Computed values

monoclinic Zr5C2N3 (space group C2/m) by LAK (remark: doubtful: it includes the strain energy of another functional's geometry) → ΔEf -1.54 eV per atom
tetragonal Ba2SrHf3O9 (space group P4/mmm) by r²SCAN (remark: doubtful: it includes the strain energy of another functional's geometry) → ΔEf -3.64 eV per atom
hexagonal TaW2MoS8 (space group P-6m2) by PBE+D3(BJ) → ΔEf -1.02 eV per atom
FeCo3PtNi3 (space group P4mm) by PW91 (remark: doubtful: it includes the strain energy of another functional's geometry) → ΔEf -0.04 eV per atom
monoclinic HfMoZrNbO8 (space group P2) by GGA-PBEsol → ΔEf -2.84 eV per atom
monoclinic ordered Sn0.3Ge0.7 (space group Cm) by GGA-PBE → ΔEf 0.05 eV per atom
monoclinic Co2PAsSe6 (space group Cm) by MACE-MPA-0 (machine-learned potential) (remark: doubtful: it includes the strain energy of another functional's geometry) → ΔEf -0.17 eV per atom
tetragonal CuAl3 (space group P4/mmm) by GGA-PBEsol → ΔEf -0.10 eV per atom
rhombohedral MnVN2 (space group R-3m) by MACE-MPA-0 (machine-learned potential) → ΔEf -0.60 eV per atom
trigonal PtTeSe (space group P3m1) by optB88-vdW → ΔEf -0.32 eV per atom
hexagonal DyCo4B (space group P6/mmm) by GGA-PBE → ΔEf -0.31 eV per atom
InGa4P2Sb3 (space group R3m) by DFT-LDA (remark: doubtful: it includes the strain energy of another functional's geometry) → ΔEf -0.16 eV per atom